Formula & Space group & Method & Largest atom-resolved magnetic moment [μB] & Saturation magnetization [T] & Unsigned degree of spin polarisation at E_F [%] & Energetic preference for ferromagnetism over the lowest-lying alternative ordering [meV per magnetic atom] \\
\hline
Hf2CoCuGe2 & P2_1/m, #11 & DFT-r2SCAN & 0.68 & 0.00 & 0.00 & -7 \\